DFT results

compound, symmetry, method, Drude plasma energy ħΩ_p [eV], rms electron group velocity at EF [×10⁵ m/s], interconnect figure of merit ρλ [×10⁻¹⁶ Ω m²], smallest intraband plasma frequency [eV], maximum plasma energy ħω_p [eV], best-axis ρλ [×10⁻¹⁶ Ω m²]
In3CuPd4, "P4/mmm, tetragonal", DFT-r2SCAN, 6.62, 9.31, 10.8, 5.99, 6.91, 9.65
YPd4Al3, R-3m, DFT-r2SCAN, 5.34, 7.54, 13.8, 4.47, 5.73, 12.2
Zn7Cu5, "C2/m, monoclinic", DFT-r2SCAN, 7.89, 11.0, 9.14, 7.70, 8.17, 8.81
Pt10LaCaSb2, "R-3, rhombohedral", DFT-r2SCAN, 2.50, 2.56, 22.6, 2.31, 2.86, 18.3
Ga2ZnTi9, "P4/mmm, tetragonal", DFT-r2SCAN, 2.48, 2.05, 17.6, 2.48, 2.49, 17.5
Ir4InSn6, I-42m, DFT-r2SCAN, 3.07, 5.41, 30.3, 1.83, 3.53, 23.3
Y8PTe3Se3, "R-3m, rhombohedral", r²SCAN+rVV10, 2.36, 4.21, 40.5, 1.67, 2.63, 32.5
Mg4In2Bi, I-42d, DFT-r2SCAN, 4.06, 5.84, 19.1, 4.00, 4.08, 18.7
Mn2FeIr, I-4m2, DFT-r2SCAN, 3.95, 4.48, 15.7, 3.55, 4.65, 11.8
Cu2ZrAs2, "P-3m1, trigonal", DFT-r2SCAN, 2.66, 6.19, 44.4, 2.41, 3.11, 33.2
CuCoSr2N, "P4/mmm, tetragonal", DFT-r2SCAN, 3.20, 4.22, 21.2, 3.10, 3.24, 19.5
CoVGe, "Pnma, orthorhombic", DFT-r2SCAN, 0.66, 1.14, 143, 0.45, 0.78, 111
SnAu3Sb3, "P-1, triclinic", r²SCAN+rVV10, 3.33, 5.16, 25.1, 3.01, 3.66, 20.9
ZrSn2, Fddd, DFT-r2SCAN, 4.70, 7.64, 18.0, 4.61, 4.87, 16.0
Au9Pd2Sr3, "Immm, orthorhombic", DFT-r2SCAN, 4.04, 6.61, 21.1, 3.35, 4.37, 17.5
ScAg2Au, Pmmn, DFT-r2SCAN, 4.17, 5.52, 17.4, 3.50, 4.50, 15.2
Sr2CuZnO2Se2, P3m1, DFT-r2SCAN, 1.81, 2.84, 45.2, 0.12, 2.21, 30.2
AlZn2Ni5B2, "P4/mbm, tetragonal", DFT-r2SCAN, 3.91, 3.56, 12.9, 3.00, 5.29, 7.77
Ga2InCa4, "R-3m, rhombohedral", DFT-r2SCAN, 2.93, 4.94, 29.0, 2.60, 3.08, 26.4
Bi2PtTi6, "P-62m, hexagonal", DFT-r2SCAN, 1.67, 1.82, 36.2, 1.21, 2.33, 18.6
Sc4Te4Se, "C2/m, monoclinic", r²SCAN+rVV10, 2.80, 4.16, 27.3, 2.21, 3.11, 22.7
CuScSi2, "Cmcm, orthorhombic", DFT-r2SCAN, 3.47, 5.68, 24.5, 3.15, 3.70, 22.8
CoSc4Sb, "C2/c, monoclinic", DFT-r2SCAN, 1.44, 1.87, 48.3, 0.85, 1.89, 28.3
LaMgCuSn2, I-4m2, DFT-r2SCAN, 3.24, 3.98, 21.2, 2.85, 3.89, 13.9
Sn3IrY4, "Pmm2, orthorhombic", DFT-r2SCAN, 2.60, 3.21, 25.7, 1.56, 3.26, 18.9
GaZn2Pt3, "P-3m1, trigonal", DFT-r2SCAN, 7.48, 8.74, 8.10, 7.27, 7.58, 7.83
Ga2Ni9Ta, "P4/mmm, tetragonal", DFT-r2SCAN, 2.42, 2.27, 25.2, 2.10, 2.56, 21.8
Ga3Pt12Ti, "P4/mmm, tetragonal", DFT-r2SCAN, 3.43, 3.33, 14.9, 3.28, 3.51, 13.9
Y6InGa2, Immm, DFT-r2SCAN, 1.27, 1.92, 62.9, 1.06, 1.48, 44.9
Mg2Ag3Ga4, C2/m, DFT-r2SCAN, 6.57, 10.4, 12.6, 5.70, 7.45, 10.4
Ga2La4N, "C2/m, monoclinic", DFT-r2SCAN, 2.12, 2.63, 31.4, 1.53, 2.83, 19.6
La2RhZn3Ge4, P-4m2, DFT-r2SCAN, 3.88, 4.98, 18.2, 3.15, 4.20, 16.1